DFT results

tetragonal intermetallic Ta₅Re₂Pt₂ in I4/mmm was studied in r²SCAN, where its formation energy equals -0.53 eV atom⁻¹.